Ag5CaF8 (space group I-4), O at the F position (2-fold site), 1 in every 16 substituted by HSE12s -> D(E) averaged from about 0.4 eV below to about 0.4 eV above EF 0.220 states/eV per atom
V3Cr5 (space group P4/mmm), neutral O interstitial, 32-atom cell by LDA+U -> D(E) averaged from about 0.4 eV below to about 0.4 eV above EF 0.651 states/eV per atom
NiAl8MoTi2 (space group P3m1) by TM -> D(E) averaged from about 0.4 eV below to about 0.4 eV above EF 0.590 states/eV per atom
TcCs2Cl4I2 (space group I4/mmm), neutral Tc vacancy defect, 36-atom host supercell by DFT-HSE06 -> D(E) averaged from about 0.4 eV below to about 0.4 eV above EF 0.234 states/eV per atom
PbSrBaGe (space group C2) by AM05 -> D(E) averaged from about 0.4 eV below to about 0.4 eV above EF 0.414 states/eV per atom
Zr3Sc5Fe2Co6 (space group C2) by DFT-PBEsol (remark: doubtful: it relaxed to a cell whose proportions differ from the given one's by over 8%) -> D(E) averaged from about 0.4 eV below to about 0.4 eV above EF 0.627 states/eV per atom, DOS spin polarization near EF 11.83 %, max. atomic spin moment ms 0.402 μ_B, mixing energy relative to Sc4FeCo3 and Zr4FeCo3 in the I4/mmm structure -31.52 meV per atom
AgPd4Sr (space group F-43m), neutral Ag vacancy defect, 24-atom host supercell by OFR2 -> D(E) averaged from about 0.4 eV below to about 0.4 eV above EF 0.600 states/eV per atom
CoMn2Cr (space group Fm-3m), Ni at the Co position, 1 in every 8 substituted by DFT-PBEsol (remark: doubtful) -> D(E) averaged from about 0.4 eV below to about 0.4 eV above EF 0.661 states/eV per atom, DOS spin polarization near EF 13.77 %, net spin magnetic moment per cell 38.09 μ_B, max. atomic spin moment ms 2.351 μ_B
Cu3Ag4 (space group R-3m), neutral Ag-on-Cu antisite defect (next to 12 Cu), 28-atom host supercell by DFT-r2SCAN -> D(E) averaged from about 0.4 eV below to about 0.4 eV above EF 0.261 states/eV per atom
Nb2Cu3Al (space group P63/mmc) by DFT-HSE06 -> D(E) averaged from about 0.4 eV below to about 0.4 eV above EF 0.550 states/eV per atom, DOS spin polarization near EF -45.96 %, max. atomic spin moment ms 0.701 μ_B
Co2NiCuAl4 (space group Amm2), Ga substituting for Al (site 1 of 2), 1 in 16 by DFT (LDA) -> D(E) averaged from about 0.4 eV below to about 0.4 eV above EF 0.505 states/eV per atom
ordered ScSe0.8S0.2 (space group I4/m) by SCAN+rVV10 (remark: doubtful: the average over energy may be far from the value at the Fermi level itself, and can even change the other way) -> D(E) averaged from about 0.4 eV below to about 0.4 eV above EF 0.481 states/eV per atom
ZrVCN (space group R-3m) by DFT-PBEsol -> D(E) averaged from about 0.4 eV below to about 0.4 eV above EF 0.476 states/eV per atom
NiIrSi4 (space group R-3m), Zn at the Si position (4-fold site), 1 in every 16 substituted by DFT-HSE06 -> D(E) averaged from about 0.4 eV below to about 0.4 eV above EF 0.211 states/eV per atom
Al3Ni2IrY3 (space group P-62m) by DFT-PBEsol -> D(E) averaged from about 0.4 eV below to about 0.4 eV above EF 0.761 states/eV per atom
ZrPt5Zn4 (space group P4/mmm) by DFT-PBEsol -> D(E) averaged from about 0.4 eV below to about 0.4 eV above EF 0.352 states/eV per atom
Ca4MgAg5 (space group P4/mmm), Sr substituting for Ca (8-fold site), 1 in 16 by r2SCAN+SOC -> D(E) averaged from about 0.4 eV below to about 0.4 eV above EF 0.537 states/eV per atom
AgPt2Mo9 (space group P2/m), neutral Ag-on-Pt antisite defect, 24-atom host supercell by r2SCAN+D3(BJ) -> D(E) averaged from about 0.4 eV below to about 0.4 eV above EF 0.694 states/eV per atom
Co3Rh (space group P63/mmc), Ir at the Co position, 1 in every 18 substituted by DFT-r2SCAN -> D(E) averaged from about 0.4 eV below to about 0.4 eV above EF 0.838 states/eV per atom, DOS spin polarization near EF -50.13 %, net spin magnetic moment per cell 36.88 μ_B, max. atomic spin moment ms 1.966 μ_B
AuHf (space group Pmma) by DFT-r2SCAN -> D(E) averaged from about 0.4 eV below to about 0.4 eV above EF 0.923 states/eV per atom
In3Ag2Au3 (space group C2/m) by MS-B86bl -> D(E) averaged from about 0.4 eV below to about 0.4 eV above EF 0.298 states/eV per atom
Ni3RuLa2Si4 (space group P-4m2), neutral Si vacancy defect (site 1 of 3), 30-atom host supercell by HSE12s -> D(E) averaged from about 0.4 eV below to about 0.4 eV above EF 0.370 states/eV per atom
Ca3LaTi4O12 (space group Pm), S substituting for O (site 4 of 8), 1 in 24 by DFT-PBEsol -> D(E) averaged from about 0.4 eV below to about 0.4 eV above EF 0.231 states/eV per atom
NbGe2 (space group P3212), Zr substituting for Nb, 1 in 9 by optB86b-vdW -> D(E) averaged from about 0.4 eV below to about 0.4 eV above EF 0.340 states/eV per atom